Crystal & Space group & Theory & Result \\
\hline
triclinic Ag$_4$Cl$_5$ & #2 & r2SCAN+rVV10 & permittivity at 633 nm (ε1) 2.4; permittivity at 633 nm (ε2) 0.86 \\
tetragonal NbVAl$_2$ & #123 & r²SCAN & electrons per atom (filled shells, Nb 4d) 4.6; band centre from the Fermi level (filled shells, Nb 4d) -2.35 eV; electrons per atom (filled shells, V 3d) 3.9; band centre from the Fermi level (filled shells, V 3d) -1.65 eV; electrons per atom (filled shells, Al 3p) 2.3; band centre from the Fermi level (filled shells, Al 3p) -3.51 eV \\
monoclinic Sn$_3$P$_4$ & #12 & r²SCAN & mean interband ε2 from 800 to 2500 nm 16 \\
CaZnAl3 & I4mm & r²SCAN & quadrupole coupling size (Zn) 8.60 MHz; highest NQR line (Zn) 2.58 MHz \\
monoclinic C$_8$H$_7$CuO$_2$S & #7 & r2SCAN+rVV10 & electrons per atom (filled shells, Cu 3d) 9.8; band centre from the valence band top (filled shells, Cu 3d) -2.55 eV; electrons per atom (filled shells, H 1s) 0.6; band centre from the valence band top (filled shells, H 1s) -6.83 eV; electrons per atom (filled shells, C 2p) 2.6; band centre from the valence band top (filled shells, C 2p) -6.26 eV \\
tetragonal CeTcIrSi$_2$ & #119 & r²SCAN & volume 17.4 Å³ per atom \\
orthorhombic CoFeSb$_4$O$_{12}$ & #65 & r2SCAN+U & mean electron mass 0.29 electron masses \\
tetragonal LaCoGaN & #129 & r²SCAN & plasma frequency 2.91 eV; rms Fermi velocity 3.75 ×10⁵ m/s; resistivity times mean free path 23.2 ×10⁻¹⁶ Ω m²; lowest plasma frequency 1.94 eV; highest plasma frequency 3.29 eV; resistivity times mean free path along best axis 18.7 ×10⁻¹⁶ Ω m² \\
hexagonal UIrGa & #189 & r²SCAN & shear modulus 56.6 GPa; Young's modulus 151 GPa; Poisson ratio 0.33; density 14.6 g/cm³; hydrostatic bulk modulus 146 GPa; universal anisotropy index 0.19 \\
tetragonal Zr$_4$Si$_3$Sb$_5$ & #115 & r²SCAN & mean Bader charge (Zr) 1.45 e; mean Bader charge (Si) -0.63 e; mean Bader charge (Sb) -0.78 e \\
monoclinic Cs$_3$RhI$_6$ & #12 & r2SCAN+rVV10 & electrons per atom (filled shells, Cs 5p) 6.0; band centre from the valence band top (filled shells, Cs 5p) -7.59 eV; electrons per atom (filled shells, Rh 4d) 8.2; band centre from the valence band top (filled shells, Rh 4d) -1.74 eV; electrons per atom (filled shells, I 5p) 5.4; band centre from the valence band top (filled shells, I 5p) -1.32 eV \\
trigonal BaSn(AsO$_4$)$_2$ & #147 & r²SCAN & elastic constant (C11) 96.0 GPa; elastic constant (C12) 19.9 GPa; elastic constant (C13) 31.7 GPa; elastic constant (C33) 68.6 GPa; elastic constant (C44) 34.6 GPa; elastic constant (C14) 4.3 GPa \\